[DFT-r2SCAN] orthorhombic TaIr [Pmma], point defect Pt_{Ta} (site 2 of 2), on 1 of 12 sublattice sites: substitutional energy = -0.06 eV
[MGGAC] tetragonal SrScSb [P4/nmm], (100)-oriented surface, film thickness 11.3 Å (remark: doubtful: so small a gap may close between the k-points): calculated energy gap = 0.03 eV